DFT results

Zr$_2$SnS$_5$Se [P3m1, trigonal], at 3 GPa; PET-OMAD-S+D3(BJ) (machine-learned potential); minimum optical phonon frequency ω$_{min}$ at the Γ point (imaginary modes negative) 41.37 cm⁻¹
MoCoP [P-62m]; GGA-PBEsol; minimum optical phonon frequency ω$_{min}$ at the Γ point (imaginary modes negative) 176.1 cm⁻¹; basal-plane resistivity due to electron-phonon scattering at room temperature 55.26 μΩ cm; phonon-limited resistivity along the c axis at room temperature 67.64 μΩ cm; electron-phonon coupling constant λ 0.302; electronic MFP λ$_e$ (T = 300 K) 3.191 nm
Rb$_3$NaAuICl$_2$ [Pm, monoclinic], +0.75% shear strain between [100] and [010]; r²SCAN; minimum optical phonon frequency ω$_{min}$ at the Γ point (imaginary modes negative) 28.57 cm⁻¹
TiPd$_2$O$_6$ [P$\bar{3}$1m, trigonal], on the lattice of ZrPd2O6; GGA-PBEsol (remark: doubtful: two programs disagree under PBEsol); minimum optical phonon frequency ω$_{min}$ at the Γ point (imaginary modes negative) -120.5 cm⁻¹
NaAlPH [P63mc], at 5 GPa; r²SCAN; minimum optical phonon frequency ω$_{min}$ at the Γ point (imaginary modes negative) 103.8 cm⁻¹; average ε$_∞$ 5.432; orientationally averaged refractive index in the long-wavelength limit 2.331; optical birefringence (extraordinary minus ordinary) -0.343
TiW [Fd$\bar{3}$m, cubic], on the lattice of VW; GGA-PBEsol; minimum optical phonon frequency ω$_{min}$ at the Γ point (imaginary modes negative) 176.0 cm⁻¹
HfPtNiGa [F$\bar{4}$3m, cubic]; HSE; minimum optical phonon frequency ω$_{min}$ at the Γ point (imaginary modes negative) 45.54 cm⁻¹
Cs3CuF6 [P-1], at 6 GPa; r²SCAN; minimum optical phonon frequency ω$_{min}$ at the Γ point (imaginary modes negative) 49.27 cm⁻¹
Nb$_3$Sc$_2$Zn [P4/mmm, tetragonal]; PET-OMat-S (machine-learned potential); minimum optical phonon frequency ω$_{min}$ at the Γ point (imaginary modes negative) 61.02 cm⁻¹
K$_2$LiIrBr$_6$ [P$\bar{3}$m1, trigonal]; PET-OMat-S (machine-learned potential); minimum optical phonon frequency ω$_{min}$ at the Γ point (imaginary modes negative) -30.03 cm⁻¹
NbRuIrCo [Pmmm], at 6 GPa; LDA; minimum optical phonon frequency ω$_{min}$ at the Γ point (imaginary modes negative) 151.6 cm⁻¹
ordered Mg$_{0.25}$Cd$_{0.75}$Te [Pmm2, orthorhombic], +1.2% shear strain between [001] and [010]; HSE; minimum optical phonon frequency ω$_{min}$ at the Γ point (imaginary modes negative) 35.21 cm⁻¹
Sc$_2$O$_2$Se [P$\bar{3}$m1, trigonal], -1% uniaxial strain along [0001]; rVV10; minimum optical phonon frequency ω$_{min}$ at the Γ point (imaginary modes negative) 144.1 cm⁻¹
SrPbSO6 [P312]; GGA-PBEsol; minimum optical phonon frequency ω$_{min}$ at the Γ point (imaginary modes negative) 65.97 cm⁻¹; average ε$_∞$ 4.299; orientationally averaged refractive index in the long-wavelength limit 2.073; optical birefringence (extraordinary minus ordinary) -0.419
Li2Te [P63/mmc]; PET-OMAD-S (machine-learned potential); minimum optical phonon frequency ω$_{min}$ at the Γ point (imaginary modes negative) 61.21 cm⁻¹
Nb4Ni [C2/m]; GGA-PBEsol; minimum optical phonon frequency ω$_{min}$ at the Γ point (imaginary modes negative) 101.8 cm⁻¹